Computed values

With ωB97X-D3(BJ), we obtain for gaseous ReF6 (name: rhenium hexafluoride) a zero-point vibrational energy of 0.364 eV, a lowest normal-mode frequency (harmonic) of 103 1/cm and a harmonic wavenumber of the highest-frequency mode of 783 1/cm.